spinel magnesium orthogermanate / r²SCAN / r2SCAN phonon thermal conductivity in the a direction at room temperature from Boltzmann transport theory: 34.25 W m⁻¹ K⁻¹ / b-axis lattice thermal conductivity at room temperature from the Boltzmann transport equation with r2SCAN: 34.25 W m⁻¹ K⁻¹ / phonon thermal conductivity along the c axis at room temperature from r2SCAN Boltzmann transport calculations: 34.25 W m⁻¹ K⁻¹ / cutoff MFP giving half of the total lattice thermal conductivity at room temperature by the BTE with the r2SCAN meta-GGA: 116.6 nm / mean κ_lat at room temperature with no phonon–isotope scattering (r2SCAN phonon BTE): 35.78 W m⁻¹ K⁻¹ / fractional four-phonon contribution to the inverse lifetime of heat-carrying phonons at room temperature from Boltzmann transport theory at the r2SCAN level: 2.6 %
(0 2 1) orthorhombic LaGeH surface (space group Cmcm, orthorhombic) / r²SCAN / work function: 4.00 eV
(0 1 0) orthorhombic Mn4Zr3Ge4 surface (space group Immm, orthorhombic) / r²SCAN / surface energy σ: 1.41 J m-2
Mg2GaPN4 (space group Pmn21) / Boltzmann equation in r2SCAN / proportion of the phonon thermal conductivity due to interband tunnelling at room temperature in r2SCAN: 0.49 % / max/min LTC anisotropy at room temperature (DFT-r2SCAN + BTE): 1.53 / lowest directional κL at room temperature (r2SCAN, phonon BTE): 33.05 W m⁻¹ K⁻¹ / r2SCAN average phonon linewidth-to-frequency ratio at room temperature: 0.6 % / isotropic average of the lattice thermal conductivity tensor at room temperature (Boltzmann transport, r2SCAN meta-GGA): 43.46 W m⁻¹ K⁻¹